We ran r²SCAN on Mo3B4 [Immm, #71] and found that its volume is 9.6 Å³/atom.
When CuBe2AlTe4 [I-42m, #121] is calculated with r²SCAN, the electronic permittivity by r2SCAN is 7.67.
When InAlN2 [Pna21] is calculated with HSE, the calculated least direct gap is 2.78 eV and the calculated band gap with spin-orbit coupling is 2.77 eV. Measurements on Al0.5In0.5N (alloy, wurtzite, P63mc) find an optical gap of 2.56 eV (film, sputtered on sapphire, degenerate n-type 10^20-10^21 cm-3, Burstein-Moss shifted).
We ran vdW-DF-cx on the (101) surface of TiTe3 [P21/m] and found that its work function is 4.79 eV.
When Ti3Ag2Al4 [Cmmm, #65] is calculated with r²SCAN, the density is 5.32 g/cm³, the energy above competing phases is 51 meV/atom, the cohesive energy is 4.10 eV/atom and the states at Fermi level is 0.41 per eV per atom.
When Gd12Mg3Al10Si6O48 [R-3] is calculated with HSE, the calculated least direct gap is 5.60 eV.
We ran r²SCAN on protoenstatite (magnesium metasilicate) and found that its density is 3.10 g/cm³, its energy above competing phases is 6 meV/atom and its cohesive energy is 6.04 eV/atom. As measured, MgSiO3 (Pbcn) has a density of 3.1 g/cm³ (protoenstatite, theoretical (X-ray) density).
We ran HSE on CsLiTe [P4/nmm, #129] and found that its calculated least direct gap is 3.08 eV.
When NiPb3 [Pnma] is calculated with r²SCAN, the density is 11.00 g/cm³, the energy above competing phases is 47 meV/atom, the cohesive energy is 3.23 eV/atom and the states at Fermi level is 0.59 per eV per atom.
We ran r²SCAN+rVV10 on Ta2Ni7Te [I4mm, #107] and found that its formation energy is -0.30 eV/atom.
We ran r²SCAN+U on Cs8Fe8SnSi15O48 [P1, #1] (gap: HSE06, wavelength: 589, thickness: 500) and found that its calculated Kane energy of the transition across the least direct gap is 4.44 eV.
When nitrosyl fluoride (NOF) [P212121, #19] is calculated with r²SCAN+rVV10, the bulk modulus is 11 GPa.